1. La- and Ta-codoped o-ZrO2 (Pca2₁), La at 6.25% and Ta at 6.25% of the cation sublattice, (001) epitaxial film, -2% biaxial strain, alloy modeled by one Zr28La2Ta2O64 SQS: r2SCAN+rVV10 mean La charge state from Bader partitioning, positive for electron loss 2.14 e, mean Zr charge state from Bader partitioning, positive for electron loss 2.68 e, mean Ta charge state from Bader partitioning, positive for electron loss 3.03 e, mean O charge state from Bader partitioning, positive for electron loss -1.34 e